r2SCAN predicts that TaNb5C4 in C2/m has a 5d-projected electron count per Ta site in the occupied bands of 3.7, a 4d-projected electron count per Nb site in the occupied bands of 4.0, an E_F-referenced center of mass of the occupied Nb 4d partial DOS of -3.02 eV, a 2p-projected electron count per C site in the occupied bands of 3.2 and an E_F-referenced center of mass of the occupied C 2p partial DOS of -4.56 eV.
r2SCAN predicts that VPd5Pt6 in Cmmm has a 3d-projected electron count per V site in the occupied bands of 3.7, an E_F-referenced center of mass of the occupied V 3d partial DOS of -2.64 eV, a 4d-projected electron count per Pd site in the occupied bands of 9.2, an E_F-referenced center of mass of the occupied Pd 4d partial DOS of -2.92 eV, a 5d-projected electron count per Pt site in the occupied bands of 8.9 and an E_F-referenced center of mass of the occupied Pt 5d partial DOS of -3.39 eV.
r2SCAN gives GdScO3 in P63/mmc a 5d-projected electron count per Gd site in the occupied bands of 1.2, a Gd 5d-band center vs. VBM (occupied states) of -2.47 eV, a 4f-projected electron count per Gd site in the occupied bands of 7.1, a Gd 4f-band center vs. VBM (occupied states) of -2.05 eV, a 3d-projected electron count per Sc site in the occupied bands of 1.2 and a Sc 3d-band center vs. VBM (occupied states) of -2.65 eV.
r2SCAN gives La8CoCu2 in C2/m a 5d-projected electron count per La site in the occupied bands of 2.3, an E_F-referenced center of mass of the occupied La 5d partial DOS of -1.21 eV, a 4f-projected electron count per La site in the occupied bands of 0.1, an E_F-referenced center of mass of the occupied La 4f partial DOS of -1.07 eV, a 3d-projected electron count per Co site in the occupied bands of 7.9 and an E_F-referenced center of mass of the occupied Co 3d partial DOS of -1.73 eV.
r2SCAN predicts that HfZrRhZn in P4mm has a 3d-projected electron count per Zn site in the occupied bands of 9.9 and an E_F-referenced center of mass of the occupied Zn 3d partial DOS of -7.47 eV.
r2SCAN predicts that Ce3As2N2 in C2/m has a 4p-projected electron count per As site in the occupied bands of 3.6, an As 4p-band center vs. VBM (occupied states) of -1.56 eV, a 2p-projected electron count per N site in the occupied bands of 3.7 and a N 2p-band center vs. VBM (occupied states) of -2.67 eV.
r2SCAN+U gives GaCrCl2F in P4/mmm a 3p-projected electron count per Cl site in the occupied bands of 5.5, a Cl 3p-band center vs. VBM (occupied states) of -4.30 eV, a 2p-projected electron count per F site in the occupied bands of 5.7 and a F 2p-band center vs. VBM (occupied states) of -6.33 eV.
r2SCAN+rVV10 predicts that RbTl2TaCl8 in P2/m has a 4p-projected electron count per Rb site in the occupied bands of 6.0, a Rb 4p-band center vs. VBM (occupied states) of -9.59 eV, a 6s-projected electron count per Tl site in the occupied bands of 1.9, a Tl 6s-band center vs. VBM (occupied states) of -3.24 eV, a 6p-projected electron count per Tl site in the occupied bands of 0.8 and a 5d-projected electron count per Ta site in the occupied bands of 3.3.